Computed values

## bare Mo(110), surface Mo atom (bonded to H and 10 Mo, and to Al of the adsorbate; level with the adsorbate-free surface's top heavy atom) beside intact adsorbed AlHMe2, coverage 0.89 per nm²
RPBE ΔSCF on r2SCAN+rVV10 geometries results
remark: its lab check passed, but had no case like this; partly dissociated, with a bond stretched by over 18%; at best metastable, as a reacted form is lower
Mo 3d5/2 core-level binding energy relative to E_F (calibrated against one experimental peak): 227.60 eV
ΔE_B(Mo 3d5/2) relative to the substrate line: -0.30 eV